First-principles data

r2SCAN meta-GGA run on amorphous InGaZnO4 (cooled at 270 K/ps), O atom (bonded to 2 Ga; 3.40 Å from the defect) at an O vacancy (charge +2; the missing O was bonded to 1 In and 2 Ga; nearest metals Ga at 1.6 Å, Ga at 2.1 Å, In at 2.3 Å, In at 3.3 Å and Zn at 3.6 Å) (remark: not checked against measurements; a learned potential made the glass; includes a lasting rearrangement of the glass; without the cell's charged background, about 0.2 eV higher per unit of positive charge; with the core hole its sign may differ) finished: initial-state contribution to the O 1s binding energy shift from the average over O atoms in the defect-free film = -0.41 eV, initial-state chemical shift of the O 1s XPS binding energy from the same atom's defect-free value = 0.25 eV
transition-state theory on optB88-vdW//r2SCAN+rVV10 run on bare ruthenium(0001), reaction Ti(NMe2)4 → C8H23N4Ti* + H* (by C-H scission; Ti(NMe2)4 = tetrakis(dimethylamido)titanium) at a full inhibitor layer of butanethiol (bound by BuSH → C4H9S* + ½ H2; 5.7 per nm²), less one molecule per cell,, 1.57 nm² surface unit cell, gas-phase pressure of 10 Pa (remark: not checked against measurements; a product has no bond to the surface, and might desorb; an unconfirmed saddle; assumes that the H is carried off; with estimated vibrations) finished: log10 of the net rate per site in s⁻¹ at 150 °C, ignoring competing reactions = -21.9, log10 of the net rate per site in s⁻¹ at 250 °C, ignoring competing reactions = -19.0, log10 of the net rate per site in s⁻¹ at 350 °C, ignoring competing reactions = -17.0
r2SCAN+rVV10 run on (111)-oriented CoSi₂ with a bare surface ending in the atomic planes Si, Co, Si, C atom (bonded to O and 2 C, and to Co of the surface) of intact adsorbed hexafluoroacetylacetone (enol), adsorbed at a surface density of 0.91 × 10¹⁴ per cm² finished: bond distance R(C–O) = 1.41 Å, minimum C–C bond length = 1.42 Å, length of the longest carbon–carbon bond = 1.52 Å, length of the C-Co bond to the substrate = 2.07 Å, vertical position with respect to the top non-H surface atom prior to adsorption = 1.7 Å
PBE0-D3(BJ)//ωB97X-D3(BJ) run on ionizing collision of an electron with a free TiOBr₂ molecule producing TiBr₂ + O⁺ + 2e (remark: not checked against measurements) finished: thermochemical reaction threshold ΔE(0 K) = 20.10 eV
ωB97M-V with measured sublimation enthalpies and rev-vdW-DF2's formation energy of the solid run on the reaction Co(EtCp)2(g) + Al(CH3)3(g) → CoAl(s) + 31/14 cyclo[C(CHCH3)CHCHCHCH](g) + 23/14 H2(g) + 3/2 CH4(g) (remark: this method missed its lab check) finished: heat of reaction at 298 K (ΔH) = 0.40 eV
r2SCAN meta-GGA run on InP (space group F4̄3m), tensile axis ∥ [100], all other σij = 0 finished: relative change in volume ΔV/V0 under 15% tensile strain = 5.5 %, relative change in volume ΔV/V0 under 17.5% tensile strain = 6.7 %, relative change in volume ΔV/V0 under 20% tensile strain = 8.1 %, relative change in volume ΔV/V0 under 22.5% tensile strain = 9.5 %, relative change in volume ΔV/V0 under 25% tensile strain = 11.0 %, relative change in volume ΔV/V0 under 27.5% tensile strain = 12.4 %
ωB97M-V//ωB97X-D3(BJ) run on gaseous GaF3(C2H4), name: (ethylene)trifluorogallium finished: C(2p) character of the attached electron's orbital in the anion's rearranged structure = 82 %, Ga(4s) character of the attached electron's orbital in the anion's rearranged structure = 6 %, F(2p) character of the attached electron's orbital in the anion's rearranged structure = 4 %, square root of the mean-square radius of the rearranged anion's excess-electron orbital = 1.7 Å
r2SCAN on HSE06 geometries run on rutile TiO₂ (space group P4₂/mnm), hydrogen at an interstitial site next to hydrogen at an interstitial site, charge +1, spin 1/2, about C1 symmetry, nucleus: O with 3 Ti at 1.85 to 2.04 Å, 2.04 Å from the atom with the most spin (remark: this charge is never the stable one; the sign means little, as η is near 1) finished: CQ(¹⁷O) = -1.27 MHz
r2SCAN+rVV10 run on hexagonal CdS, phosphorus incorporated on the cadmium sublattice finished: Q_Bader(P), q = +3 = 1.42 e, Q_Bader(P), q = +1 = 0.83 e
PBEsol + Kubo-Greenwood run on NiSi (space group Pnma), randomly located silicon vacancy defects (V_Si), mean over directions with stationary atoms, defect-to-lattice-site ratio 3.1:100, or 6% of the silicon positions (remark: not checked against measurements; a cell changed shape, which a film might not allow) finished: electrical resistivity in the T → 0 limit = 35.9 μΩ·cm, residual electrical resistivity normalized by defect concentration = 11 μΩ cm per % of sites
PBE0-D3(BJ)//ωB97X-D3(BJ) run on gas-phase dissociative electron attachment e⁻ + Rh(OMe)3 → Rh(OMe)2 + OCH3⁻ (remark: not checked against measurements) finished: thermochemical reaction threshold ΔE(0 K) = 0.72 eV
r2SCAN meta-GGA run on a-In–Ga–Zn–O with cation ratio In:Ga:Zn = 4:2:3, O atom (bonded to 2 In and 1 Ga; 2.78 Å from the defect) at interstitial H (charge -1; as H on metal; nearest metals Ga at 1.8 Å, In at 1.8 Å, Zn at 2.5 Å, In at 2.8 Å and Ga at 2.8 Å) (remark: such values missed their lab check; a learned potential made the glass; usually not the lowest form at this charge) finished: oxygen-17 quadrupolar coupling C_Q = 5.09 MHz, electric field gradient asymmetry parameter = 0.68
HSE06 hybrid DFT run on wurtzite Zn0.67Mg0.33O with Y on 12.5% of the cation sites and compensating vacancies on 6.25% of the cation sites, stress-free, one quasi-random Zn23Mg16Y6O48 cell (remark: the same calculation in r2SCAN+rVV10 missed its lab check) finished: εxx^∞ (x ⊥ c) = 3.30, ε∞,∥ = 3.33
scalar-relativistic ωB97M-V run on isolated neutral S–Cl diatomic system, state: lowest found, energy reference: free atoms (remark: not checked against measurements) finished: two-body interaction energy at 1.6 Å separation = -0.149 eV, two-body interaction energy at 1.8 Å separation = -2.621 eV
r2SCAN meta-GGA run on non-crystalline In-Ga oxide of metal composition In:Ga = 3:1, O atom (bonded to 1 In and 2 Ga at 1.92 to 2.11 Å), no defects, quench #1 (remark: such values missed their lab check; a learned potential made the glass) finished: oxygen-17 quadrupolar coupling C_Q = 3.99 MHz, electric field gradient asymmetry parameter = 0.74
r2SCAN meta-GGA run on a-In–Ga–Zn–O with cation ratio In:Ga:Zn = 2:2:1, O atom (bonded to 2 Ga and 1 Zn; 2.71 Å from the defect) at interstitial H (charge -1; as H on metal; nearest metals In at 1.7 Å, Ga at 2.5 Å, Ga at 2.6 Å, Ga at 3.3 Å and Ga at 3.3 Å) (remark: not checked against measurements; a learned potential made the glass; the structure isn't a minimum in HSE06; usually not the lowest form at this charge; without the cell's charged background, about 0.2 eV higher per unit of positive charge; with the core hole its sign may differ) finished: initial-state contribution to the O 1s binding energy shift from the average over O atoms in the defect-free film = 0.10 eV, initial-state chemical shift of the O 1s XPS binding energy from the same atom's defect-free value = -0.06 eV
GGA-PBEsol run on Sc3TlB (space group Pm-3m), r2SCAN structure finished: ⟨vF⟩ = 2.58 ×10⁵ m/s
rev-vdW-DF2 run on conversion of the ring species cyclo[C(CHCH)CCCHCHCH]* to cyclo[C(CHC)CCCHCHCH]* with release of H* onto Mo(321) finished: breaking C-H bond distance at the TS = 1.68 Å, imaginary frequency of the transition state (magnitude, rigid slab) = 912 cm^-1, q_Bader(ads) at the TS = -2.55 e, ΔE_ZPE‡ for the forward reaction = -0.13 eV
RPBE at r2SCAN's lattice run on HfO₂ (space group Pca2₁), hydrogen at an interstitial site next to hydrogen at an interstitial site, charge 0, C1 symmetry, local vibrational mode: the 2nd highest of 4, a rattling of H2 mixed with its rotation, which is far from harmonic finished: ω_harm = 1211 cm^-1
transition-state theory on r2SCAN-D4//PBE0-D3(BJ) run on gas-phase reaction Te(OEt)2 → TeH(OEt) + MeCHO (remark: not checked against measurements) finished: log10 of the first-order rate coefficient at the high-pressure limit, in s⁻¹, at 200 °C = -5.1, log10 of the first-order rate coefficient at the high-pressure limit, in s⁻¹, at 300 °C = -1.8, log10 of the first-order rate coefficient at the high-pressure limit, in s⁻¹, at 400 °C = 0.5
RPBE//rev-vdW-DF2 run on reaction SiBr3I* → SiBr3* + I* on Si-terminated ZrSi2(021) (axes c < a < b) (remark: the saddle is mainly another motion than the bond's breaking; the reactant is unbound in this method, so this means little) finished: activation energy from the adsorbed reactant = 0.18 eV
r2SCAN+rVV10 run on amorphous porous organosilicate (SiCOH) with a 2:3 molar ratio of methyl groups to silicon (Si₂₇C₁₈O₄₅H₅₄ structural model), one H2O molecule, static, min.-energy site, 1 cell, d(center–nearest atom) = 2.77 Å in pristine glass, min. contact d(H···O) = 2.15 Å (remark: the glass is a bond-switching model) finished: guest harm. vib. freq. (highest, glass fixed) = 3820 cm^-1, 2nd highest harmonic vibrational wavenumber of the guest in the rigid glass = 3720 cm^-1, 3rd highest guest harmonic frequency in the frozen-host approximation = 1630 cm^-1, 4th highest harmonic vibrational wavenumber of the guest in the rigid glass = 420 cm^-1, 5th highest harmonic vibrational wavenumber of the guest in the rigid glass = 340 cm^-1, 6th highest harmonic vibrational wavenumber of the guest in the rigid glass = 280 cm^-1
r2SCAN ΔSCF on r2SCAN+rVV10 geometries run on Si(100)-(2×1), with one H on each dimer atom, O atom (in C5H6F3O2; bonded to H and C; donating an H bond to O) of reacted trifluoroacetylacetone (enol) (turned into C5H6F3O2 (with H from the slab, on Si)), coverage 0.85 per nm² (remark: not checked against measurements; other products may be lower) finished: core-level O 1s binding-energy shift (relative to O bonded to C in gaseous Htfac) = -0.39 eV, initial-state part of the O 1s shift (relative to O bonded to C in gaseous Htfac) = 0.16 eV, final-state (screening) part of the O 1s shift (relative to O bonded to C in gaseous Htfac) = -0.55 eV
r2SCAN+rVV10 run on Hf(NEtMe)4 adsorbed on amorphous SiO2 with 4.1 F per nm², molecular adsorption, coverage 0.69 nm⁻² (remark: not checked against measurements; one small patch, and a learned potential made the glass; the surface is metastable, as it has a lower form) finished: energy of adsorption, negative when adsorption is favorable = -1.40 eV
CCSD(T)//ωB97X-D3(BJ) run on the gas-phase dissociative ionization e⁻ + NEtMe2 → NEtMe⁺ (rearranged) + CH3 + 2 e⁻, parent molecule: ethyldimethylamine finished: thermochemical reaction threshold ΔE(0 K) = 8.48 eV
B2GP-PLYP-D3(BJ)//ωB97X-D3(BJ) run on gaseous NHMe, name: methylaminyl radical (remark: not checked against measurements) finished: ionisation energy (vertical) = 10.52 eV, first adiabatic ionization energy (cation relaxes to a rearranged structure) = 5.96 eV, EA_vert = 0.23 eV, vertical detachment energy (VDE) of the anion = 0.41 eV
CCSD(T)//ωB97X-D3(BJ) run on gas-phase dissociation InH3(NCMe) → InH2(NCMe) + H, NCMe: acetonitrile (remark: not checked against measurements) finished: bond strength (BDE, 0 K) = 3.15 eV
LAK on r2SCAN geometries run on SnO₂:Sb (P42/mnm, 6.25% of the Sn sublattice, [Sb] = 1.7×10²¹ cm⁻³), periodic dopants in the neutral charge state, lattice vectors of the r2SCAN-relaxed undoped host, spin-orbit effects omitted (remark: the same calculation in HSE06 missed its lab check) finished: calculated host band gap change from the same number of free electrons alone (jellium countercharge, no dopant atoms) = -0.004 eV, increase in the optical gap ΔEg,opt (undoped host, equal electron density in jellium) = 1.777 eV, optical effective mass of the undoped host with the same number of electrons added in a jellium background = 0.453 m₀, unscreened ωp of the jellium-compensated pristine host at equal electron concentration = 2.29 eV
B2GP-PLYP-D3(BJ)//ωB97X-D3(BJ) run on the gas-phase dissociative electron attachment e⁻ + Ta(OMe)3 → Ta(OMe)2⁻ + OCH3 (remark: not checked against measurements; a ground state's spin is unsure; spin-contaminated) finished: thermochemical reaction threshold ΔE(0 K) = 4.65 eV
rev-vdW-DF2 run on β-Si₃N₄(0001) functionalized with NH₂ at 6.0/nm² and NH at 6.0/nm², band of the umbrella of SiH3 bonded to N (mixed with the antisymmetric deformation of SiH3 bonded to N; one mode per cell) at the reacting site after the step N-H* + SiH3(NiPr2) → N-SiH3* + HNiPr2, 1.5 nm² per periodic cell (remark: such values missed their lab check in r2SCAN+rVV10; the product may have lower forms) finished: harmonic vibrational wavenumber ν̃ = 964 cm^-1
r2SCAN+rVV10 on rescaled rev-vdW-DF2 geometries run on Cu(110) with one top-layer Cu atom replaced by Mn (remark: the same calculation in rev-vdW-DF2 missed its lab check on pure metals) finished: substitutional incorporation energy of an isolated Mn atom, with the displaced Cu placed in solid Cu = -3.56 eV, segregation energy E_seg with respect to the same type of site at a depth of 3.7 Å (negative if this site is favoured) = -0.27 eV
r2SCAN meta-GGA run on Mo5As4 (space group I4/m) finished: a = 9.621 Å, c-axis lattice parameter = 3.295 Å; vs measured: a = 9.601, c = 3.278 Å (Ti5Te4 type)